At the r2SCAN+rVV10 level, Li(100) [Im-3m] grown on LuIr₂(100) [Fd-3m], coincidence cell 3 shows a W_sep of 2.72 J m-2, a minimum distance across the interface d_min of 2.58 angstrom and a Φ(Li) − Φ(LuIr₂) of -1.79 eV.